When AlTiZn₂ in P4/mmm is calculated with r²SCAN, intrinsic part, bands filled at 300 K, the spin Hall conductivity (r2SCAN) is -5 ħ/e S/cm.
When BV₂ in I4/mcm is calculated with r²SCAN, intrinsic part, bands filled at 300 K, the spin Hall conductivity (r2SCAN) is -204 ħ/e S/cm.